Computed values

## In3PSb2 (Cm), (010) surface, 13.4 Å film
MACE-MPA-0 (machine-learned potential) results
surface energy: 0.4 J/m²

## VTaHfC₂(11-20) slab (R3m), 9.3 Å film
HSE06 results
calculated band gap: 0.0 eV

## SnPb₃Se₂Te₂(010) slab (Cm), 6.6 Å film
HISS results
calculated smallest direct gap: 1.002 eV

## ZrTiSn (P-62m)
PET-MAD-S 1.6 (machine-learned potential) results
elastic constant C44: 65.38 GPa
Poisson's ratio (Hill average): 0.305
longitudinal speed of sound in a polycrystal: 4.965 km/s
transverse speed of sound in a polycrystal: 2.629 km/s
elastic Debye temperature: 316.6 K

## Ti2Co5Ag3 (P3m1)
PET-OMat-S (machine-learned potential) results
shear modulus (Hill average): 36.91 GPa
Young's modulus (Hill average): 101.0 GPa
elastic constant C11: 176.7 GPa
elastic constant C12: 115.2 GPa
elastic constant C13: 89.50 GPa
elastic constant C33: 207.4 GPa

## CaPd4Ge2 (P42/mnm)
r2SCAN results
energy of formation: -0.7 eV per atom

## NiSc₂Mg(110) slab (P4/mmm), 4.5 Å film
LDA results
remark: doubtful: it includes the strain energy of another functional's geometry
surface energy: 1.2 J/m²

## Ni₃Ru₃GeSi₂ (P-62m)
PBEsol results
volume: 12 Å³ per atom

## Mg2CdZnSe4 (I-42m), (100) surface, 14.8 Å film
WC results
ionization potential: 6.0 eV

## Ti2Si2MoC5 (R3m), Sb substituting for Si (site 2 of 2), 1 in 8
r2SCAN results
density of states within about 0.4 eV of the Fermi level: 0.301 states/eV per atom

## Ca3LaPt8 (P1), neutral Pt vacancy (site 4 of 4), 36-atom cell
HSE06 results
density of states within about 0.4 eV of the Fermi level: 0.491 states/eV per atom

## RhIr₂Cr(100) slab (I-4m2), 5.6 Å film
r2SCAN+rVV10 results
net moment: 0.6 μB per atom

## AlGa₂Co₃(110) slab (P4/mmm), 4.0 Å film
r2SCAN+rVV10 results
work function: 4.6 eV

## Ba2MgAg7 (P-4m2), Au substituting for Mg, 1 in 4
PBEsol results
substitution energy: 0.0 eV

## Zn₃Mg₆Sr₂(10-10) slab (P-62m), 7.4 Å film
WC results
density of states within about 0.2 eV of the Fermi level: 0.748 states/eV per atom

## Ga₂PtZr₂ (P4/mbm), neutral hydrogen interstitial (Hᵢ), 30-atom cell
MS1 results
density of states within about 0.4 eV of the Fermi level: 0.347 states/eV per atom

## Ba2SH2 (P-3m1), Sb substituting for S, 1 in 6
r2SCAN results
net spin moment of the cell: 1 μB
largest spin moment on one atom: 0.305 μB

## AlAu₈(101) slab (I4/mmm), 7.2 Å film
HSE06 results
density of states within about 0.2 eV of the Fermi level: 0.305 states/eV per atom

## AuCu2Zn (Pmmm), (110) surface, 13.1 Å film
HSE06 results
remark: doubtful: it includes the strain energy of another functional's geometry
surface energy: 1.0 J/m²

## SiGe (Pmma), silicon-site tin (Sn_Si) (site 3 of 3), 1 in 24
r2SCAN results
lattice constant a: 3.941 Å
lattice constant b: 3.946 Å
lattice constant c: 16.71 Å
mean distance from the doped site to its 4 nearest neighbours: 2.564 Å
change in volume per atom: 1.258 %

## NiRh₃(100) slab (I4/mmm), 3.7 Å film
PBEsol results
remark: doubtful
net moment: 0.4 μB per atom

## MgAs₂O₆(11-20) slab (P-31m), 4.8 Å film
r2SCAN results
electron affinity: 5.5 eV

## SnPt₃Ca₂ (R-3m), platinum-site gold (Au_Pt), 1 in 12
r2SCAN-L results
remark: doubtful: it includes the strain energy of another functional's geometry
substitution energy: 0.7 eV

## In3AlSb4 (P-1), neutral Sb vacancy (next to 2 Al and 4 In), 32-atom cell, from the pure elements
PET-MAD-S 1.6 (machine-learned potential) results
defect formation energy: 0.4 eV

## BiAlNi₂Ti₂ (I-42d)
MACE-MPA-0 (machine-learned potential) results
remark: without LO-TO splitting
top optical phonon: 298 cm⁻¹

## SnTiS₂Se₂ (P3m1)
optB86b-vdW results
calculated gap between filled and empty levels: 0.104 eV

## ZnPdSr₂ (R3m), neutral palladium on the zinc site (Pd_Zn), 28-atom cell, from the pure elements
r2SCAN results
defect formation energy: -0.4 eV

## Ti₃GeN₂ (P6₃/mmc)
r2SCAN results
lattice constant a: 3.000 Å
lattice constant c: 17.86 Å

## TaNiGa (P-62m), (10-10) surface, 16.3 Å film
HISS results
density of states within about 0.2 eV of the Fermi level: 0.495 states/eV per atom

## Ga₃ZnAu₄Ba₂ (C222), gallium-site lead (Pb_Ga) (4-fold site), 1 in 9
r2SCAN results
lattice constant a: 6.689 Å
lattice constant b: 6.696 Å
lattice constant c: 10.38 Å
mean distance from the doped site to its 4 nearest neighbours: 2.881 Å
change in volume per atom: 1.929 %

## Ca2PtGe2 (C2/m), neutral Ge-on-Pt antisite, 30-atom cell
r2SCAN results
density of states within about 0.4 eV of the Fermi level: 0.346 states/eV per atom

## iron trialuminide(001) slab (P4₂/mnm), 6.3 Å film
PBEsol+DMFT results
largest lasting moment of a d shell in the paramagnet: 0.347 μB
largest instantaneous moment of a d shell: 1.668 μB